Calculated properties

Crystal, Space group, System, Method, Result, observed
BaPtBiO6 (barium platinum bismuth oxide), "P312, #149", +0.5% strain applied along the [11-20] axis, MS2, DOS near E_F (about ±0.2 eV) 0.878 states/eV per atom, -
Ta4Ti2C3 (tantalum titanium carbide), "P31m, #157", -, TM, computed bandgap energy 0.00 eV, -
Ti-Pd-In compound TiPd2In, "P4/mmm, #123", -, vdW-DF-cx, formation energy -0.58 eV/atom, -
LaCuOS, P4/nmm, -, r²SCAN, formation energy -2.31 eV/atom, -
In4AlAs5, I-4m2, -, MACE-MPA-0+D3(BJ) (machine-learned potential), volume per atom 27.4 Å³ per atom, -
TiNbTaC3 (titanium niobium tantalum carbide), "Imm2, #44", -, PBEsol, frequency of the lowest Γ-point optical mode (negative values denote imaginary frequencies) 168.9 cm^-1; λ 0.554; electron mean free path (EMFP) at 300 K 5.923 nm, -
LiZn2ScO4 (lithium zinc scandium oxide), "I-42m, #121", fixed LiZn2AlO4 cell, HSE06, computed bandgap energy 4.67 eV, -
MgGeO3, P21/m, +3.6% biaxial strain in the (001) plane, HSE06+D3, unit-cell parameter a 5.719 angstrom; b-axis length 3.081 angstrom; c 7.284 angstrom; mass per unit volume 3.821 g/cm³; mean nearest-neighbour distance 1.806 angstrom; d_min(O–first shell) 1.731 angstrom, "unstrained MgGeO3 (ilmenite, R-3): density 4.97 g/cm³"